Simulation summary

WMn4Al (F-43m); r2SCAN; calculated band-gap energy 0.00 eV
C4H12I4N2 (P-1, no. 2); M06-2X; calculated band-gap energy 5.10 eV
delta-Al3Ni2; PBEsol+DMFT; calculated band-gap energy 0.00 eV
Ca5Bi2O2 (P4/mmm, no. 123), +3.6% biaxial strain in the (001) plane, other dimensions held; HSE06; calculated band-gap energy 1.61 eV
Mo2IrCo5 (Amm2, no. 38), +2.25% shear strain between [010] and [100]; SCAN; calculated band-gap energy 0.00 eV
CGa4Br6O (R3m, no. 160), at 1 GPa; DD-r²SCANH+SOC; calculated band-gap energy 3.84 eV
Ti3Ir (P4/mmm, no. 123); GAM; calculated band-gap energy 0.00 eV; vs experiment: Ti3Ir (A15, Pm-3n): band gap 0 eV (a metal, no gap)
NbV2Si (Ama2, no. 40), +1% biaxial strain in the (100) plane; HSE06; calculated band-gap energy 0.00 eV
Zr2GeC MAX phase (P63/mmc), +1.5% biaxial strain in the (0001) plane; mTASK; calculated band-gap energy 0.00 eV
C6H6S6 (P2_1/c, no. 14), +2.4% uniaxial strain along [010], other dimensions held; rVV10; calculated band-gap energy 2.14 eV
PbZrSi2O7 (C2, no. 5), on the lattice of CaZrSi2O7; MS2; calculated band-gap energy 3.91 eV
monoclinic strontium carbide; HSE06; calculated band-gap energy 3.49 eV